Calculated properties

When a parallel bilayer of GaSe-type AlSe on GaSe in AbbA AbbA stacking (sites lettered from the bottom, anions in capitals, strained to a common lattice) is calculated with r2SCAN+rVV10 (remark: not checked against measurements), the stacking energy relative to AbbA BccB is 62.72 meV per unit cell, the distance from the top atomic plane of the lower layer to the bottom atomic plane of the upper layer is 3.971 Å and the change in electrostatic potential from the bottom vacuum to the top vacuum is 13.1 mV.
We ran rev-vdW-DF2 on bilayer GaSe (parallel orientation) at sliding coordinate 0.5 (0 = AbbA BccB, 1 = AbbA CaaC) (at +2% biaxial strain, sites lettered from the bottom, anions in capitals) (remark: not checked against measurements; sensitive to the choice of valence shells) and found that its stacking energy relative to AbbA BccB is 16.27 meV per unit cell and its distance from the top atomic plane of the lower layer to the bottom atomic plane of the upper layer is 3.293 Å.